First-principles data

aqueous-phase [Ni(C$_{10}$H$_{13}$N$_{2}$O$_{8}$)]−, distorted octahedral, triplet, ligand bound by 2 amine N and 4 carboxyl O, protonated at carboxyl O; ligand, in any protonation state: ethylenediaminetetraacetate by ωB97M-V/SMD//B3LYP-D4 with no outer waters -> smallest Wiberg bond index for carboxy O atoms bound to Ni 0.12, max WBI(Ni–O_carboxyl) 0.19, WBO_min(Ni–N_amine, ligand) 0.17, maximum Wiberg bond index between Ni and ligand amine N 0.20